Computed values

r2SCAN+D3(BJ)-ATM predicts that Hᵢ× in Rb₂P₃ (space group Fmmm) (30-atom cell) has a net magnetic moment of the simulation cell (spin only) of 1 μ_B and a maximum atom-resolved spin moment of 0.129 μ_B.
TASK predicts that a (100) slab of AuSn (space group Pnma) (8.7 Å film) (remark: doubtful) has a N(E) within ~0.2 eV of EF of 0.346 states/eV per atom.
TM predicts that a vanadium-on-niobium substitution in Nb₂NiSi₂ (space group Immm) (25% V) has a N(E) within ~0.4 eV of EF of 0.406 states/eV per atom.
r2SCAN+D3(BJ) gives a (100) slab of Hg₃Zn₂Te₅ (space group C2) (15.0 Å film) an IP of 5.48 eV.